First-principles data

According to r²SCAN, ZnAlF5 (Immm, #71) has an electron effective mass me* along the a direction of 0.54 m0, a conduction-band effective mass along c of 0.59 m0 and an electron effective mass along b of 0.61 m0.